formula  space group  system  theory  remark  result  experimental value
VSe2  P-3m1  -  DFT-LDA  -  average DOS within approximately ±0.2 eV of the Fermi level 0.802 states/eV per atom; mean carrier speed at the Fermi energy 3.042 10⁵ m/s; maximum local spin moment 0.000 μ_B  -
Sc2YInO6  R3  +1.5% biaxial strain in the (0001) plane  HSE03  -  calculated electronic band gap 4.76 eV  -
Cd3PAs  Pmm2  on the lattice of Cd3PSb  DFT (PBE)  -  average DOS within approximately ±0.2 eV of the Fermi level 0.160 states/eV per atom  -
orthorhombic SrSnO3  Pnma  -  HSE06@PBE  -  calculated electronic band gap 3.04 eV  optical gap = 4.06 eV (perovskite)
Pb₂TiReO₆  Fm3̄m, cubic  -  DFT (PBE)  -  average DOS within approximately ±0.2 eV of the Fermi level 0.428 states/eV per atom  -
zirconium titanate  C2/m, monoclinic  -1.5% biaxial strain in the (001) plane  DFT (PBE)  -  V/N 12.9 Å³ per atom  -
BaCa₂Bi₂  P3̄m1, trigonal  -  LAK  doubtful  electron effective mass 0.13 m_e  -
Cd₂AsBr  -  2D sheet  DFT (PBE)  doubtful  work function Φ 4.64 eV  -